Computed values

interstitial H at the coincidence interface of Si-terminated CoSi2(111) with Ru(0001) (one solute atom per 0.86 nm², matched at 7:13 surface cells, rotated by 5.2°, Ru strained by 2% and 2%) was studied in r2SCAN (remark: not checked against measurements; an idealized interface, with no sites tried inside the Ru; the conductor would break within itself first), where its free surface segregation energy, bulk CoSi$_{2}$ interstitial site → CoSi$_{2}$ fracture surface (negative when surface-bound) equals -1.44 eV.